{"compound": "Ru₃Mo", "space_group": "P6₃/mmc", "system": "(0001) facet, 6.4 Å film", "method": "r2SCAN", "density of states within about 0.2 eV of the Fermi level [states/eV per atom]": 1.137}
{"compound": "Al₂Co", "space_group": "P3̄m1", "system": "(112̄0) facet, 5.5 Å film", "method": "PBEsol", "density of states within about 0.2 eV of the Fermi level [states/eV per atom]": 0.892, "spin polarisation near the Fermi level [%]": -31.20, "largest spin moment on one atom [μB]": 1.088}
{"compound": "ordered Hf₀.₂₅Zr₀.₇₅", "space_group": "P6̄m2", "system": "(112̄0) facet, 6.4 Å film", "method": "RPBE", "density of states within about 0.2 eV of the Fermi level [states/eV per atom]": 1.433}
{"compound": "Nb (niobium metal)", "space_group": "Im3̄m", "system": "(111) facet, 5.7 Å film", "method": "optB88-vdW", "density of states within about 0.2 eV of the Fermi level [states/eV per atom]": 0.822}
{"compound": "MnP-type platinum silicide", "system": "(001) facet, 14.8 Å film", "method": "LDA", "density of states within about 0.2 eV of the Fermi level [states/eV per atom]": 0.357}
{"compound": "NiAs-type nickel bismuthide", "space_group": "P6₃/mmc", "system": "(101̄0) facet, 3.6 Å film", "method": "r2SCAN", "density of states within about 0.2 eV of the Fermi level [states/eV per atom]": 1.210}
{"compound": "CaFe2P2", "space_group": "I4/mmm", "method": "vdW-DF", "density of states within about 0.2 eV of the Fermi level [states/eV per atom]": 0.407}
{"compound": "ordered TaW₀.₅Mo₀.₅Si₄", "space_group": "Cmm2", "system": "(010) facet, 8.0 Å film", "method": "PBEsol", "density of states within about 0.2 eV of the Fermi level [states/eV per atom]": 0.500}
{"compound": "SnZrS₄", "space_group": "C2/m", "method": "LDA (VWN)", "density of states within about 0.2 eV of the Fermi level [states/eV per atom]": 0.125}
{"compound": "Co₂MoB₄", "space_group": "Immm", "system": "(001) facet, 12.4 Å film", "method": "PBEsol", "density of states within about 0.2 eV of the Fermi level [states/eV per atom]": 0.400}
{"compound": "RuGeO₄", "space_group": "Cmmm", "system": "(010) facet, 9.5 Å film", "method": "PBE", "density of states within about 0.2 eV of the Fermi level [states/eV per atom]": 0.561}
{"compound": "NiTiSi₄", "space_group": "R3̄m", "system": "(112̄0) facet, 9.1 Å film", "method": "PBE", "density of states within about 0.2 eV of the Fermi level [states/eV per atom]": 0.423}
{"compound": "Zr2NiZnGe2", "space_group": "Immm", "system": "(010) surface, 5.7 Å film", "method": "PBEsol", "density of states within about 0.2 eV of the Fermi level [states/eV per atom]": 0.894}
{"compound": "rocksalt zirconium mononitride", "system": "(001) facet, 9.1 Å film", "method": "LDA", "density of states within about 0.2 eV of the Fermi level [states/eV per atom]": 0.422}
{"compound": "CrW₂NbP₂", "space_group": "P4mm", "system": "(110) facet, 4.5 Å film", "method": "PBEsol", "remark": "doubtful", "density of states within about 0.2 eV of the Fermi level [states/eV per atom]": 0.652}
{"compound": "Ag₃Au", "space_group": "R3̄m", "system": "(112̄0) facet, 8.6 Å film", "method": "PBEsol", "remark": "doubtful", "density of states within about 0.2 eV of the Fermi level [states/eV per atom]": 0.316}
{"compound": "PbGaY", "space_group": "P6̄2m", "system": "(101̄0) facet, 19.9 Å film", "method": "PBEsol", "density of states within about 0.2 eV of the Fermi level [states/eV per atom]": 0.584}
{"compound": "rocksalt hafnium monocarbide", "system": "(001) facet, 20.9 Å film", "method": "PBE", "density of states within about 0.2 eV of the Fermi level [states/eV per atom]": 0.114}
{"compound": "rock-salt TiN", "space_group": "Fm-3m", "system": "(001) surface, 4.2 Å film", "method": "LDA (VWN)", "density of states within about 0.2 eV of the Fermi level [states/eV per atom]": 0.535}
{"compound": "ordered TaAs₀.₅P₀.₅", "space_group": "Imm2", "system": "(010) facet, 6.8 Å film", "method": "PBEsol", "density of states within about 0.2 eV of the Fermi level [states/eV per atom]": 0.506}
{"compound": "In (indium)", "space_group": "Im3̄m", "system": "(001) facet, 9.3 Å film", "method": "r2SCAN", "remark": "doubtful", "density of states within about 0.2 eV of the Fermi level [states/eV per atom]": 0.415}
{"compound": "ZnGe₂SiTe₂", "space_group": "R3m", "method": "LDA", "density of states within about 0.2 eV of the Fermi level [states/eV per atom]": 0.242}
{"compound": "B2 PtAl", "space_group": "Pm-3m", "method": "LDA", "density of states within about 0.2 eV of the Fermi level [states/eV per atom]": 0.328}
{"compound": "ordered TiSi₀.₅Ge₀.₅", "space_group": "P6̄m2", "method": "revPBE", "remark": "doubtful", "density of states within about 0.2 eV of the Fermi level [states/eV per atom]": 0.466}